A neutral vacancy on the Si sublattice (site 3 of 4) in Si8CGe7 (#1) (32-atom supercell, referenced to the pure elements) was studied in r2SCAN meta-GGA, where its defect formation energy equals 2.88 eV. Within PET-OMat-S (machine-learned potential), a neutral Te-on-Sc antisite (12-fold site) in Sc6GaTe2 (#189) (27-atom supercell, referenced to the pure elements) is found to have a defect formation energy of 0.18 eV.